DFT results

crystal	case	method	remark	result
clean Si(001)-(2×1) surface, εxx = εyy = +3.0%	reaction SiHCl3(g) → SiHCl2* + Cl* (dissociative adsorption; the two halves go to the two atoms of one dimer) at whichever two nearby dimer atoms give the lowest path (bare Si and bare Si), 2.51 nm² cell	RPBE//r2SCAN+rVV10	not checked against measurements	adsorption energy before reaction (negative if bound) 0.16 eV; reaction energy (from the separated reactants to the product) -1.60 eV
H_i at the fcc Cu asymmetric Σ75 (3 -4 0)/(2 -11 10) GB (52.2° misorientation)	site ranked 107 of 151 from the most stable by a learned potential, 1.04 solute atoms per nm²	r²SCAN	not checked against measurements; may depend on the cell's size	segregation energy from its most stable site in bulk Cu (negative if bound) 0.01 eV